Calculated properties

Within r²SCAN, O on N's site next to interstitial O in beta-Si3N4 (P63/m) (charge 0, Cs symmetry, atom: the defect's O with the shorter distance to its nearest Si, with 1 Si as neighbours) is found to have an Einstein wavenumber ν̃_E in the stiffest direction with the remaining atoms held fixed of 745 cm^-1, an Einstein wavenumber along the intermediate principal axis (all other atoms fixed) of 320 cm^-1 and an Einstein-oscillator wavenumber ν̃_E for one atom vibrating along its axis of smallest force constant in an otherwise rigid lattice of 252 cm^-1.

The F-Ge pair (F_i–Ge_Si) in elemental silicon (charge +1, C1 but nearly Cs symmetry, atom: the defect's F, with 2 Si as neighbours) was studied in r²SCAN, where its Einstein wavenumber ν̃_E in the stiffest direction with the remaining atoms held fixed equals 553 cm^-1, its Einstein wavenumber along the intermediate principal axis (all other atoms fixed) equals 115 cm^-1 and its Einstein-oscillator wavenumber ν̃_E for one atom vibrating along its axis of smallest force constant in an otherwise rigid lattice equals 104 cm^-1.

Ba on Hf's site next to interstitial H in monoclinic HfO2 (P21/c) (charge -3, C1 symmetry, atom: the defect's H, with 3 Hf, 4 O and 1 Ba as neighbours) was studied in r²SCAN (remark: may depend on the cell's size and k-points), where its Einstein wavenumber ν̃_E in the stiffest direction with the remaining atoms held fixed equals 1319 cm^-1, its Einstein wavenumber along the intermediate principal axis (all other atoms fixed) equals 1273 cm^-1 and its Einstein-oscillator wavenumber ν̃_E for one atom vibrating along its axis of smallest force constant in an otherwise rigid lattice equals 906 cm^-1.

Within r²SCAN, C on N's site next to S on N's site in BN (F-43m) (charge +1, Cs symmetry, atom: the defect's C, with 4 B as neighbours) is found to have an Einstein wavenumber ν̃_E in the stiffest direction with the remaining atoms held fixed of 975 cm^-1, an Einstein wavenumber along the intermediate principal axis (all other atoms fixed) of 927 cm^-1, an Einstein-oscillator wavenumber ν̃_E for one atom vibrating along its axis of smallest force constant in an otherwise rigid lattice of 736 cm^-1 and an Einstein frequency along the stiffest axis (all other atoms fixed, 96-site supercell, single k-point) of 988 cm^-1.

The O-H pair (O_i–H_i) in low quartz (silicon(IV) oxide) (charge 0, C1 symmetry, atom: the defect's H, with 1 O as neighbours) was studied in r²SCAN, where its Einstein wavenumber ν̃_E in the stiffest direction with the remaining atoms held fixed equals 3432 cm^-1, its Einstein wavenumber along the intermediate principal axis (all other atoms fixed) equals 976 cm^-1 and its Einstein-oscillator wavenumber ν̃_E for one atom vibrating along its axis of smallest force constant in an otherwise rigid lattice equals 734 cm^-1.

Within r²SCAN, the H-H pair (H_i–H_i) in corundum (aluminum(III) oxide) (charge +2, C1 symmetry, atom: the other of the defect's two H, with 1 O as neighbours) is found to have an Einstein wavenumber ν̃_E in the stiffest direction with the remaining atoms held fixed of 3160 cm^-1, an Einstein wavenumber along the intermediate principal axis (all other atoms fixed) of 1221 cm^-1 and an Einstein-oscillator wavenumber ν̃_E for one atom vibrating along its axis of smallest force constant in an otherwise rigid lattice of 988 cm^-1.

Within RPBE at r²SCAN's lattice, O on C's site next to Ti on Si's site in 4H-SiC (P63mc) (4H polytype, charge 0, Cs symmetry, atom: the defect's O, with 2 Si and 1 Ti as neighbours) (remark: the ground state's spin is unsure) is found to have an Einstein wavenumber ν̃_E in the stiffest direction with the remaining atoms held fixed of 711 cm^-1.

Within r²SCAN, the vacancy-N pair (V_Ga–N_O) in beta-gallium sesquioxide (charge +3, at a 4-fold site of Ga and a 3-fold site of O, C1 but nearly Cs symmetry, atom: the defect's N, with 3 O as neighbours) (remark: the defect's name may not fit its relaxed structure) is found to have an Einstein wavenumber ν̃_E in the stiffest direction with the remaining atoms held fixed of 925 cm^-1, an Einstein wavenumber along the intermediate principal axis (all other atoms fixed) of 879 cm^-1 and an Einstein-oscillator wavenumber ν̃_E for one atom vibrating along its axis of smallest force constant in an otherwise rigid lattice of 579 cm^-1.

The H-Y pair (H_i–Y_Zr) in ordered Hf0.5Zr0.5O2 (Pc) (polar orthorhombic phase, Hf and Zr in alternate (001) planes, charge 0, C1 symmetry, atom: the defect's H, with 1 O, 1 Y and 1 Hf as neighbours) was studied in r²SCAN, where its Einstein wavenumber ν̃_E in the stiffest direction with the remaining atoms held fixed equals 3473 cm^-1, its Einstein wavenumber along the intermediate principal axis (all other atoms fixed) equals 928 cm^-1 and its Einstein-oscillator wavenumber ν̃_E for one atom vibrating along its axis of smallest force constant in an otherwise rigid lattice equals 795 cm^-1.

Within r²SCAN, the N-H pair (N_i–H_i) in aluminium nitride (charge 0, C1 symmetry, atom: the defect's N, with 1 H, 1 N and 2 Al as neighbours) is found to have an Einstein wavenumber ν̃_E in the stiffest direction with the remaining atoms held fixed of 955 cm^-1, an Einstein wavenumber along the intermediate principal axis (all other atoms fixed) of 912 cm^-1 and an Einstein-oscillator wavenumber ν̃_E for one atom vibrating along its axis of smallest force constant in an otherwise rigid lattice of 621 cm^-1.

The H-Si pair (H_i–Si_Ga) in gallium monoarsenide (charge 0, C3v symmetry, atom: the defect's H, with 1 Si as neighbours) was studied in r²SCAN, where its Einstein wavenumber ν̃_E in the stiffest direction with the remaining atoms held fixed equals 1882 cm^-1, its Einstein wavenumber along the intermediate principal axis (all other atoms fixed) equals 888 cm^-1 and its Einstein-oscillator wavenumber ν̃_E for one atom vibrating along its axis of smallest force constant in an otherwise rigid lattice equals 887 cm^-1.

Within r²SCAN, the H-H pair (H_i–H_i) in zinc-blende Si0.5Ge0.5 (an ordered alloy, charge 0, C2v symmetry, atom: the other of the defect's two H, with 1 H as neighbours) is found to have an Einstein wavenumber ν̃_E in the stiffest direction with the remaining atoms held fixed of 2795 cm^-1, an Einstein wavenumber along the intermediate principal axis (all other atoms fixed) of 507 cm^-1 and an Einstein-oscillator wavenumber ν̃_E for one atom vibrating along its axis of smallest force constant in an otherwise rigid lattice of 440 cm^-1.

Within r²SCAN, a Li dopant on a Ga site (Li_Ga) in gallium mononitride (charge 0, Cs but nearly C3v symmetry, atom: the defect's Li, with 4 N as neighbours) is found to have an Einstein wavenumber ν̃_E in the stiffest direction with the remaining atoms held fixed of 473 cm^-1, an Einstein wavenumber along the intermediate principal axis (all other atoms fixed) of 391 cm^-1 and an Einstein-oscillator wavenumber ν̃_E for one atom vibrating along its axis of smallest force constant in an otherwise rigid lattice of 320 cm^-1.

The H-F pair (H_i–F_O) in zircon-type hafnium(IV) silicate (charge 0, C1 symmetry, atom: the defect's F, with 1 H, 1 Si, 2 Hf and 4 O as neighbours) was studied in r²SCAN, where its Einstein wavenumber ν̃_E in the stiffest direction with the remaining atoms held fixed equals 394 cm^-1, its Einstein wavenumber along the intermediate principal axis (all other atoms fixed) equals 378 cm^-1 and its Einstein-oscillator wavenumber ν̃_E for one atom vibrating along its axis of smallest force constant in an otherwise rigid lattice equals 321 cm^-1.